First-principles data

## tetragonal PtPd3GeSi3 (P4mm)
r²SCAN results
theoretical density: 9.447 g/cm3
mean nearest-neighbour (NN) spacing: 2.602 Å
lattice parameter a: 2.985 Å
cell parameter along the c axis: 13.24 Å
mean distance d_avg of the 14 nearest atoms from the Pd site: 2.885 Å

## monoclinic Lu6N3S2O (C2/m)
r²SCAN results
mean distance d_avg of the 6 nearest atoms from the Lu site: 2.481 Å

## tetragonal SnIn2MgN4 (I-42m)
r²SCAN+D3(BJ)-ATM results
E_form: -0.32 eV per atom

## In2Ga2NSb3 (P3m1)
PET-MAD-S 1.6 (machine-learned potential) results
remark: without LO-TO splitting
highest-frequency Γ mode without LO–TO splitting: 521 cm⁻¹

## beta-Al2TiO5 (Cmcm), -1% uniaxial strain along [001]
r²SCAN results
mean atomic volume: 10.1 Å³ per atom

## tetragonal Li2K2SeTe (P4mm)
PBEsol results
static k value: 8.7

## rhombohedral GaInPAs (R3m), ε_biax = -4.5% in the (0001) plane, all other strains zero
HSE06 results
calculated bandgap: 1.12 eV

## tetragonal Ta3Se2 (I4/mmm)
vdW-DF-C09 results
DOS within ~0.4 eV of E_F: 0.517 states/eV per atom

## orthorhombic Sn2GeSi (Fmm2), (100) biaxial strain, ε = -1%
PBEsol results
mean atomic volume: 28.9 Å³ per atom

## rhombohedral Al2In3AsSb4 (R3m), under 1 GPa pressure
r²SCAN results
remark: doubtful: the gap is so narrow that the bands may be crossed or inverted
calculated bandgap: 0.05 eV

## tetragonal In3AlZn2Ti6 (I4mm)
SevenNet-l3i5 (machine-learned potential) results
modulus of rigidity (Hill average): 31.27 GPa
E_VRH: 85.64 GPa
frequency of the highest optical mode at Γ in the computed cell: 248.7 cm⁻¹
ΔE_mix vs. P4/mmm Ti3ZnAl2 and P4/mmm Ti3ZnIn2: 8.632 meV atom⁻¹
Poisson's ratio from the Hill-averaged bulk and shear moduli: 0.369
longitudinal wave speed c_L in a polycrystal: 4.910 km/s

## cubic ScLiC (F-43m)
WC results
calculated bandgap: 0.95 eV

## InGaAl2N4 (P-42m), -1% biaxial strain in the (001) plane
r²SCAN results
strain energy E_s: 1.925 meV atom⁻¹
mean biaxial stress (tension positive): -2.622 GPa

## orthorhombic AuAgY2Ba2Se2Te4 (Amm2)
PBEsol results
lattice parameter a: 10.82 Å
b: 4.369 Å
cell parameter along the c axis: 14.62 Å
theoretical density: 6.850 g/cm3
mean nearest-neighbour (NN) spacing: 2.817 Å

## orthorhombic Co4Ca2Si2GeSb (Amm2)
HISS results
calculated bandgap: 0.00 eV

## trigonal Ti2Zr3HfN6 (P-3m1)
PBEsol results
lowest zone-center optical phonon frequency (negative if imaginary): 90.63 cm⁻¹
ρ_ab (phonon-limited, 300 K): 17.55 μΩ cm
c-axis electron-phonon resistivity at 300 K: 16.31 μΩ cm
electron-phonon coupling strength λ: 0.695
mean free path of electrons at 300 K: 4.835 nm